When a neutral Pd monovacancy (site 2 of 5) in intermetallic MgMnPd₁₄ (P4/mmm, tetragonal) (32-atom supercell) is calculated with PBEsol+DMFT, the largest lasting moment of a d shell in the paramagnet is 4.167 μB and the largest instantaneous moment of a d shell is 4.240 μB.